First-principles data

Task: estimate the ωB97M-V/SMD//B3LYP-D4 result for the process H₂O + GeH(OH)₃ → H₂ + Ge(OH)₄ in the aqueous phase (undissociated molecules at 1 mol/L in pure water, no explicit solvent) (remark: checked against only a few measurements).
Answer: Gibbs energy of reaction at 25 °C -14.8 kJ/mol and electronic energy of reaction -2.6 kJ/mol

Q: What does DLPNO-CCSD(T)/CBS//B3LYP-D4 plus ωB97M-V/SMD solvation give for the aqueous reaction SiH(OH)(NH2)(SiH3) + H2O2 → Si(OH)2(NH2)(SiH3) + H2O (undissociated molecules at 1 mol/L in pure water, no explicit solvent) (remark: checked against only a few measurements)?
A: The Gibbs energy of reaction at 25 °C is -455.3 kJ/mol.

Q: What does ωB97M-V/C-PCM//B3LYP-D4 give for the aqueous reaction SiF2(SiH3)2 + S(O)2(OH)(OOH) → SiF2(SiH3)(OSiH3) + H2SO4 (undissociated molecules at 1 mol/L in pure water, no explicit solvent) (remark: checked against only a few measurements)?
A: The Gibbs energy of reaction at 25 °C is -573.6 kJ/mol.

Q: What does ωB97M-V/C-PCM//B3LYP-D4 give for the aqueous reaction HOOCCOOH + Zn(OH)(OIn(OH)2(H2O))(H2O)2 → In(OH)2(OC(O)(C(O)(OH)))(H2O) + Zn(OH)2(H2O)2 (undissociated molecules at 1 mol/L in pure water, no explicit solvent) (remark: checked against only a few measurements)?
A: The Gibbs energy of reaction at 25 °C is 39.6 kJ/mol.

Q: What does r2SCAN-D4/SMD//B3LYP-D4 give for HF + Y(OH)₂(OYF(OH)(H₂O))(H₂O) → YF₂(OH)(H₂O) + Y(OH)₃(H₂O) in aqueous solution (undissociated molecules at 1 mol/L in pure water, no explicit solvent) (remark: checked against only a few measurements; the continuum hydrates HF too weakly)?
A: The Gibbs energy of reaction at 25 °C is -29.9 kJ/mol.

Task: estimate the ωB97M-V/C-PCM//B3LYP-D4 result for the aqueous reaction CH3C(O)OOH + SiH2(OH)(SiH3) → CH3COOH + SiH2(OH)(OSiH3) (undissociated molecules at 1 mol/L in pure water, no explicit solvent) (remark: checked against only a few measurements).
Answer: Gibbs energy of reaction at 25 °C -540.6 kJ/mol

Task: estimate the r2SCAN-D4/SMD//B3LYP-D4 result for the aqueous reaction Si(OH)2(CH3)(NHSiH3) + HF → SiF(OH)2(CH3) + SiH3(NH2) (undissociated molecules at 1 mol/L in pure water, no explicit solvent) (remark: checked against only a few measurements; the continuum hydrates HF too weakly).
Answer: Gibbs energy of reaction at 25 °C -81.3 kJ/mol

Task: estimate the ωB97M-V/C-PCM//B3LYP-D4 result for the reaction in water with NH₂OH and Ti(OH)₃(OTi(OH)₃) as reactants and Ti(OH)₃(ONH₂) and Ti(OH)₄ as products (undissociated molecules at 1 mol/L in pure water, no explicit solvent) (remark: checked against only a few measurements).
Answer: Gibbs energy of reaction at 25 °C -13.5 kJ/mol